Simulation summary

Calculations on an O atom (bonded to 3 In and 1 Ga at 1.85 to 2.64 Å) in amorphous In-Ga oxide (In:Ga = 3:1) (defect-free, quenched sample 6) with HSE06 on r2SCAN geometries (remark: such values missed their lab check; a learned potential made the glass) yield a quadrupole coupling C_Q of ¹⁷O of 3.17 MHz. Calculations on an O atom (bonded to 3 In and 1 Ga; 2.42 Å from the defect) at an O vacancy (charge +2; the missing O was bonded to 2 In and 2 Ga; nearest metals Ga at 2.3 Å, Ga at 2.3 Å, In at 2.4 Å, In at 2.4 Å and In at 3.6 Å) in amorphous indium gallium oxide with an atomic In:Ga ratio of 2:1 with r2SCAN (remark: such values missed their lab check; a learned potential made the glass) yield a quadrupole coupling C_Q of ¹⁷O of -2.91 MHz and a field-gradient asymmetry η of 0.46. With LAK on r2SCAN geometries, we obtain for an O atom (bonded to 1 Ga and 2 Zn; 2.73 Å from the defect) at an O vacancy (charge 0; the missing O was bonded to 2 Ga and 1 Zn; nearest metals Ga at 1.4 Å, Zn at 1.8 Å, Ga at 2.0 Å, Zn at 3.1 Å and Zn at 3.2 Å) in amorphous gallium zinc oxide with an atomic Ga:Zn ratio of 1:1 (remark: such values missed their lab check; a learned potential made the glass) a quadrupole coupling C_Q of ¹⁷O of 4.89 MHz. With LAK on r2SCAN geometries, we obtain for an O atom (bonded to 2 In and 2 Ga; 3.68 Å from the defect) at an O vacancy with one H 3.5 Å away (charge -1; as H on metal; the missing O was bonded to 3 In and 1 Zn; the metals nearest to the vacant site are In at 1.9 Å, In at 2.2 Å, In at 2.2 Å, In at 2.4 Å and Zn at 2.9 Å) in amorphous phase of In-Ga-Zn-O with 4:2:3 cation stoichiometry (remark: such values missed their lab check; a learned potential made the glass; it may ionize in a larger cell; metals trap two of the electrons, and in HSE06 such forms are almost never as stable as charge +1) a quadrupole coupling C_Q of ¹⁷O of 1.59 MHz. With r2SCAN, we obtain for an O atom (neighbours Zn at 1.96 Å (which has 4 O), In at 2.06 Å (5 O), Zn at 2.20 Å (4 O), In at 2.38 Å (6 O); 2.43 Å from the defect) at interstitial H (charge -1; as H on metal; nearest metals Zn at 1.7 Å, Zn at 2.0 Å, In at 2.0 Å, In at 2.8 Å and Zn at 3.3 Å) in amorphous In-Zn oxide (In:Zn = 1:2) (remark: such values missed their lab check; a learned potential made the glass; it may ionize in a larger cell; usually not the lowest form at this charge) a quadrupole coupling C_Q of ¹⁷O of -3.72 MHz and a field-gradient asymmetry η of 0.38. With HSE06 on r2SCAN geometries, we obtain for an O atom (bonded to 2 Ga at 1.77 to 1.79 Å) in amorphous In-Ga oxide (In:Ga = 1:1) (defect-free, quenched sample 8) (remark: such values missed their lab check; a learned potential made the glass) a quadrupole coupling C_Q of ¹⁷O of -5.71 MHz. Calculations on an O atom (bonded to 4 In; 2.86 Å from the defect) at interstitial H (charge +1; as a hydroxyl; nearest metals Zn at 2.2 Å, In at 2.6 Å, In at 2.7 Å, In at 2.7 Å and In at 2.9 Å) in amorphous indium zinc oxide with an atomic In:Zn ratio of 1:1 with HSE06 on r2SCAN geometries (remark: such values missed their lab check; a learned potential made the glass) yield a quadrupole coupling C_Q of ¹⁷O of -2.80 MHz. With r2SCAN, we obtain for an O atom (bonded to 1 In and 2 Ga; 2.81 Å from the defect) at an O vacancy holding one H (charge +1; as H on metal; the missing O was bonded to 3 Ga; nearest metals Ga at 1.8 Å, Ga at 1.8 Å, Ga at 3.3 Å, Ga at 3.4 Å and Ga at 3.4 Å) in amorphous phase of In-Ga-Zn-O with 1:3:2 cation stoichiometry (remark: such values missed their lab check; a learned potential made the glass) a quadrupole coupling C_Q of ¹⁷O of 5.21 MHz and a field-gradient asymmetry η of 0.47. Calculations on an O atom (bonded to 1 In, 1 Ga and 1 Zn; 3.01 Å from the defect) at an O vacancy holding one H (charge -1; as H on metal; the missing O was bonded to 4 In; nearest metals In at 1.8 Å, In at 1.9 Å, In at 2.1 Å, In at 2.8 Å and Ga at 3.7 Å) in amorphous phase of In-Ga-Zn-O with 5:1:3 cation stoichiometry with LAK on r2SCAN geometries (remark: such values missed their lab check; a learned potential made the glass; it may ionize in a larger cell; metals trap two of the electrons, and in HSE06 such forms are almost never as stable as charge +1) yield a quadrupole coupling C_Q of ¹⁷O of -4.94 MHz. Calculations on an O atom (bonded to 1 In and 2 Ga; 2.64 Å from the defect) at an O vacancy with one H 2.8 Å away (charge -1; as H on metal; the missing O was bonded to 3 Ga; the metals nearest to the vacant site are Ga at 1.5 Å, Ga at 1.7 Å, Ga at 2.2 Å, Ga at 3.2 Å and Ga at 3.3 Å) in amorphous indium gallium oxide with an atomic In:Ga ratio of 1:5 with HSE06 on r2SCAN geometries (remark: such values missed their lab check; a learned potential made the glass; metals trap two of the electrons, and in HSE06 such forms are almost never as stable as charge +1) yield a quadrupole coupling C_Q of ¹⁷O of 4.99 MHz. Calculations on an O atom (bonded to 3 In; 3.98 Å from the defect) at an O vacancy holding one H (charge +1; as H on metal; the missing O was bonded to 3 In and 1 Zn; nearest metals In at 2.2 Å, In at 2.3 Å, Zn at 2.7 Å, In at 2.7 Å and Zn at 3.6 Å) in amorphous phase of In-Ga-Zn-O with 10:1:1 cation stoichiometry with r2SCAN (remark: such values missed their lab check; a learned potential made the glass) yield a quadrupole coupling C_Q of ¹⁷O of 4.59 MHz and a field-gradient asymmetry η of 0.61. Calculations on an O atom (bonded to 1 In and 2 Ga; 3.09 Å from the defect) at an O vacancy holding one H (charge -1; as H on metal; the missing O was bonded to 2 Ga and 1 Zn; nearest metals Ga at 1.5 Å, Ga at 1.7 Å, Zn at 2.1 Å, Zn at 3.2 Å and Zn at 3.4 Å) in amorphous phase of In-Ga-Zn-O with 1:1:2 cation stoichiometry with r2SCAN (remark: such values missed their lab check; a learned potential made the glass; metals trap two of the electrons, and in HSE06 such forms are almost never as stable as charge +1) yield a quadrupole coupling C_Q of ¹⁷O of 5.17 MHz and a field-gradient asymmetry η of 0.59.